Calculated properties

| crystal | space group | functional | result |
|---|---|---|---|
| WSbO5 | P1 | r2SCAN+rVV10 | density 7.31 g/cm^3; decomposition energy (negative if stable) 27 meV atom⁻¹; E_coh 5.61 eV atom⁻¹ |
| ZrGaSi2 | Pmmn | r2SCAN | density 5.25 g/cm^3; decomposition energy (negative if stable) 59 meV atom⁻¹; E_coh 4.91 eV atom⁻¹; density of states at the Fermi level 0.25 per eV per atom |